Simulation summary

Sr15Ti16GeO48 in Fmm2 / r²SCAN / ΔH_f -3.38 eV atom⁻¹
BaLa₃Ga₄ in Pmm2 / r2SCAN+rVV10 / ΔH_f -0.60 eV atom⁻¹
LiSbS₂ in Pnma / rev-vdW-DF2 / ΔH_f -0.75 eV atom⁻¹
Zr₂SiSeS in P4/nmm / r²SCAN / ΔH_f -1.43 eV atom⁻¹